Calculated properties

a-SiO2 (4.1 OH/nm²), (1,3-cyclohexadiene)(p-cymene)ruthenium adsorbed on a full inhibitor layer of bis(dimethylamino)dimethylsilane (bound by SiMe2(NMe2)2 + H* → SiC4H12N* + C2H7N; 2.1 per nm²), less one molecule per cell,, at a gas pressure of 10 Pa, in a 1.45 nm² simulation cell | transition-state theory on r2SCAN+rVV10 (remark: not checked against measurements; one patch of a glass that a learned potential made; the reference layer relaxed to a lower form; the slab has a lower form; with estimated vibrations) | log10(equilibrium coverage) of the molecularly adsorbed species at 250 °C, as a fraction of sites and with reactions neglected -6.8